Simulation summary

Sr₂IrSn₂ (space group #12) by r2SCAN → ΔE_f -0.65 eV/atom
KScP₂O₇ (space group #14) by r2SCAN → ΔE_f -2.87 eV/atom
C₈H₈ClNO₆ (space group #2) by r2SCAN+rVV10 → ΔE_f -0.26 eV/atom
ZnGaBi (space group #216) by r2SCAN → ΔE_f 0.14 eV/atom
LaY₆Sc (space group #123) by r2SCAN → ΔE_f 0.07 eV/atom
Zr2IrP (space group P21/m) by r2SCAN → ΔE_f -1.20 eV/atom
AuIn₂S (space group #166) by r2SCAN → ΔE_f -0.43 eV/atom
CsTi(SO₄)₂ (space group #2) by r2SCAN+U → ΔE_f -2.13 eV/atom
Na₂YNpO₆ (space group #14) by r2SCAN → ΔE_f -2.81 eV/atom
Y₂Mg₂Co (space group #15) by r2SCAN → ΔE_f -0.01 eV/atom
Sr2CaGe2 (space group P4/mbm) by r2SCAN → ΔE_f -0.63 eV/atom
Pb2CdNpO6 (space group P21/c) by r2SCAN+U → ΔE_f -1.99 eV/atom
AgCdCl₆ (space group #2) by r2SCAN+rVV10 → ΔE_f -0.77 eV/atom
SrMnZrN₃ (space group #11) by r2SCAN → ΔE_f -1.16 eV/atom
Y3Ni6Ge2 (space group Im-3m) by r2SCAN → ΔE_f -0.56 eV/atom
CeBr₄ (space group #13) by r2SCAN+rVV10 → ΔE_f -1.70 eV/atom